SevenNet-0 (machine-learned potential) gives CdZnSnO4 in Imma an energy of formation of -1.41 eV per atom.

DFT (PBEsol) predicts that Ag1 Au3 Na4 Se2 Te2 in No. 42 has an energy of formation of -0.44 eV per atom.

DFT (PBEsol) gives Au1 P2 Tl1 in No. 160 an energy of formation of 0.28 eV per atom.

DFT (PBEsol) gives As3 In6 P2 Sb1 in No. 157 an energy of formation of -0.16 eV per atom.